{"compound": "a-SiO2 slab with 4.1 surface OH per nm²", "system": "reaction O-[C10H23Si]* + Hf(NMe2)4 → O-Hf(NMe2)3* + [C10H23Si]NMe2 (Hf(NMe2)4 = tetrakis(dimethylamido)hafnium) at a full inhibitor layer of (dimethylamino)dimethyl(octyl)silane (bound by SiMe2(nOct)(NMe2) + H* → SiC10H23* + C2H7N; 2.8 per nm²), less one molecule per cell,, 1.45 nm² cell", "method": "r2SCAN+rVV10", "remark": "an unconfirmed saddle; one patch of a glass that a learned potential made; the reference layer relaxed to a lower form; the slab has a lower form", "reacting Si-N distance at the transition state [Å]": 2.51, "reacting Hf-O distance at the transition state [Å]": 3.77, "reacting Si-O distance at the transition state [Å]": 1.77, "reacting Hf-N distance at the transition state [Å]": 2.20}